Computed values

## the gas-phase ion-pair formation e⁻ + CoHCl2 → CoHCl⁺ (rearranged) + Cl⁻ + e⁻
CCSD(T)//ωB97X-D3(BJ) results
remark: not checked against measurements; spin-contaminated
thermochemical threshold at 0 K: 7.99 eV

## gas-phase ion-pair formation e⁻ + ZnMe2(PH3) → ZnMe(PH3)⁺ + CH3⁻ + e⁻
PBE0-D3(BJ)//ωB97X-D3(BJ) results
remark: not checked against measurements
thermochemical threshold at 0 K: 8.41 eV

## the gas-phase dissociative ionization e⁻ + BCl2(NH2) → BCl2⁺ + NH2 + 2 e⁻
ωB97M-V//ωB97X-D3(BJ) results
remark: not checked against measurements
thermochemical threshold at 0 K: 13.07 eV

## the gas-phase dissociative electron attachment e⁻ + WH2F4 → WH2F3 + F⁻
r2SCAN-D4//ωB97X-D3(BJ) results
remark: not checked against measurements
thermochemical threshold at 0 K: 1.84 eV

## gas-phase ion-pair formation e⁻ + PHMe2 → PMe2⁺ + H⁻ + e⁻
CCSD(T)//ωB97X-D3(BJ) results
remark: not checked against measurements
thermochemical threshold at 0 K: 10.60 eV

## gas-phase dissociative ionization e⁻ + AlH2(OEt) → AlH(OEt)⁺ + H + 2 e⁻
CCSD(T)//ωB97X-D3(BJ) results
remark: not checked against measurements
thermochemical threshold at 0 K: 10.32 eV

## the gas-phase dissociative electron attachment e⁻ + CFBrI2 → CBrI2⁻ + F
B2GP-PLYP-D3(BJ)//ωB97X-D3(BJ) results
remark: not checked against measurements
thermochemical threshold at 0 K: 1.85 eV

## gas-phase ion-pair formation e⁻ + PH2(tBu) → PH2⁻ + tBu⁺ + e⁻
PBE0-D3(BJ)//ωB97X-D3(BJ) results
remark: not checked against measurements
thermochemical threshold at 0 K: 8.21 eV

## gas-phase dissociative ionization e⁻ + Hf(NEtMe)2 → Hf(NEtMe)⁺ + NEtMe + 2 e⁻
PBE0-D3(BJ)//ωB97X-D3(BJ) results
remark: not checked against measurements
thermochemical threshold at 0 K: 9.49 eV

## gas-phase dissociative electron attachment e⁻ + ScCl2(OEt) → ScCl(OEt)⁻ + Cl
r2SCAN-D4//ωB97X-D3(BJ) results
remark: not checked against measurements
thermochemical threshold at 0 K: 4.37 eV

## gas-phase ion-pair formation e⁻ + Pt(MeCp)Me3 → PtMe3⁺ + MeCp⁻ + e⁻
r2SCAN-D4//ωB97X-D3(BJ) results
remark: not checked against measurements
thermochemical threshold at 0 K: 7.99 eV

## gas-phase negative ion formation via e⁻ + WCl$_{3}$Br → WCl$_{2}$Br⁻ + Cl
r2SCAN-D4//ωB97X-D3(BJ) results
remark: not checked against measurements
thermochemical threshold at 0 K: 2.23 eV

## the gas-phase dissociative electron attachment e⁻ + SeCl(OMe) → SeCl⁻ + OCH3
PBE0-D3(BJ)//ωB97X-D3(BJ) results
remark: not checked against measurements
thermochemical threshold at 0 K: -0.15 eV

## dipolar dissociation (DD) channel e⁻ + BHCl → Cl⁻ + [BH]⁺ + e⁻ (gas phase)
r2SCAN-D4//ωB97X-D3(BJ) results
remark: not checked against measurements
thermochemical threshold at 0 K: 10.76 eV

## gas-phase dissociative electron attachment e⁻ + BCl2(NMe2) → BCl(NMe2)⁻ + Cl
B2GP-PLYP-D3(BJ)//ωB97X-D3(BJ) results
remark: not checked against measurements
thermochemical threshold at 0 K: 4.64 eV

## gas-phase dissociative ionization e⁻ + SiMeF2 → SiMeF⁺ + F + 2 e⁻
ωB97M-V//ωB97X-D3(BJ) results
remark: not checked against measurements
thermochemical threshold at 0 K: 13.81 eV

## gas-phase dissociative ionization e⁻ + SiH3(NEt2) → SiH2(NEt2)⁺ + H + 2 e⁻
ωB97M-V//ωB97X-D3(BJ) results
remark: not checked against measurements
thermochemical threshold at 0 K: 9.83 eV

## gas-phase dissociative ionization e⁻ + SiMe3(NHMe) → SiMe2(NHMe)⁺ + CH3 + 2 e⁻
B2GP-PLYP-D3(BJ)//ωB97X-D3(BJ) results
remark: not checked against measurements
thermochemical threshold at 0 K: 9.25 eV

## gas-phase DI channel e⁻ + TaOF$_{2}$ → 2e⁻ + TaOF⁺ + F
ωB97M-V//ωB97X-D3(BJ) results
remark: not checked against measurements
thermochemical threshold at 0 K: 14.88 eV

## dipolar dissociation (DD) channel e⁻ + ScOF → O⁻ + [ScF]⁺ + e⁻ (gas phase)
CCSD(T)//ωB97X-D3(BJ) results
remark: not checked against measurements
thermochemical threshold at 0 K: 12.04 eV

## gas-phase dissociative electron attachment e⁻ + MoOCl(OMe) → MoOCl + OCH3⁻
CCSD(T)//ωB97X-D3(BJ) results
remark: not checked against measurements; some of this molecule's thresholds have a large triples correction
thermochemical threshold at 0 K: 2.60 eV

## dipolar dissociation (DD) channel e⁻ + SiF(OH)$_{2}$ → F⁻ + [Si(OH)$_{2}$]⁺ + e⁻ (gas phase)
ωB97M-V//ωB97X-D3(BJ) results
remark: not checked against measurements
thermochemical threshold at 0 K: 10.15 eV

## gas-phase ion-pair formation e⁻ + Fe(C4H6)(CO)2 → Fe(CO)2⁻ + 1,3-C4H6⁺ + e⁻, ligand: butadiene
r2SCAN-D4//ωB97X-D3(BJ) results
remark: not checked against measurements; a ground state's spin is unsure
thermochemical threshold at 0 K: 10.03 eV

## gas-phase dissociative electron attachment e⁻ + n-C4F9 → C2F5⁻ + C2F4, parent molecule: nonafluorobutyl radical
B2GP-PLYP-D3(BJ)//ωB97X-D3(BJ) results
remark: not checked against measurements
thermochemical threshold at 0 K: -0.27 eV

## the gas-phase ion-pair formation e⁻ + BEtCl2 → BCl2⁻ + C2H5⁺ + e⁻
r2SCAN-D4//ωB97X-D3(BJ) results
remark: not checked against measurements
thermochemical threshold at 0 K: 11.20 eV

## gas-phase DI channel e⁻ + (CH$_{2}$SiH$_{3}$)$_{2}$ → 2e⁻ + SiH$_{3}$CHCH$_{2}$SiH$_{3}$⁺ + H, parent molecule: 1,4-disilabutane
ωB97M-V//ωB97X-D3(BJ) results
remark: not checked against measurements
thermochemical threshold at 0 K: 10.93 eV

## F⁻ + Ta channel in DEA to gaseous TaF
PBE0-D3(BJ)//ωB97X-D3(BJ) results
remark: not checked against measurements; includes a large, rough spin-orbit shift; an atom's spin-orbit lowering may be too small
thermochemical threshold at 0 K: 2.66 eV

## gas-phase ion-pair formation e⁻ + (SiMeCl2)2 → CH3SiCl2SiCl2⁻ + CH3⁺ + e⁻, parent molecule: 1,1,2,2-tetrachloro-1,2-dimethyldisilane
B2GP-PLYP-D3(BJ)//ωB97X-D3(BJ) results
remark: not checked against measurements
thermochemical threshold at 0 K: 10.72 eV

## gas-phase dissociative electron attachment e⁻ + Ta(O)Me2 → Ta(O)Me⁻ + CH3
CCSD(T)//ωB97X-D3(BJ) results
remark: not checked against measurements
thermochemical threshold at 0 K: 1.94 eV

## gas-phase DEA channel RuCl3(OH) + e⁻ → RuCl3⁻ + OH
r2SCAN-D4//ωB97X-D3(BJ) results
remark: not checked against measurements
thermochemical threshold at 0 K: -0.73 eV

## the gas-phase dissociative electron attachment e⁻ + TaFCl2 → TaCl2 + F⁻
r2SCAN-D4//ωB97X-D3(BJ) results
remark: not checked against measurements; a ground state's spin is unsure
thermochemical threshold at 0 K: 3.20 eV

## gas-phase dissociative ionization e⁻ + BCl(NEtMe) → BCl⁺ + NEtMe + 2 e⁻
r2SCAN-D4//ωB97X-D3(BJ) results
remark: not checked against measurements
thermochemical threshold at 0 K: 13.38 eV